{"formula": "a-InGaZnO4 model prepared by cooling at 270 K/ps", "case": "O atom (bonded to 1 Ga and 2 Zn; 2.77 Å from the defect) at an O vacancy (charge +2; the missing O was bonded to 1 In, 1 Ga and 1 Zn; nearest metals Zn at 2.0 Å, In at 2.3 Å, Ga at 2.5 Å, Zn at 3.1 Å and In at 3.3 Å)", "xc": "DFT (r2SCAN)", "remark": "not checked against measurements; a learned potential made the glass; without the cell's charged background, about 0.2 eV higher per unit of positive charge; with the core hole its sign may differ", "initial-state O 1s binding-energy shift (relative to its element's mean in the defect-free film) [eV]": 0.00, "initial-state O 1s binding-energy shift (relative to the same atom without the defect) [eV]": 0.16}